DFT results

According to B2GP-PLYP-D3(BJ)//ωB97X-D3(BJ), gaseous 1,2,4,5-C6H2F4 (name: 1,2,4,5-tetrafluorobenzene) (remark: the ion is at best metastable) has an EA_ad of -0.25 eV.